Calculated properties

NbVPd (No. 2) by DFT-r2SCAN (remark: metallic, and in good metals electrons carry most of the heat) => bulk-to-shear modulus ratio 3.60, longitudinal wave velocity 5.43 km/s, transverse elastic wave velocity vt 2.44 km/s, mean acoustic wave velocity 2.76 km/s, Debye temperature 330 K, minimum lattice thermal conductivity 0.93 W/(m·K)
La3InB (No. 221) by DFT-r2SCAN (remark: metallic, and in good metals electrons carry most of the heat) => bulk-to-shear modulus ratio 1.87, longitudinal wave velocity 3.67 km/s, transverse elastic wave velocity vt 2.05 km/s, mean acoustic wave velocity 2.28 km/s, Debye temperature 217 K, minimum lattice thermal conductivity 0.44 W/(m·K)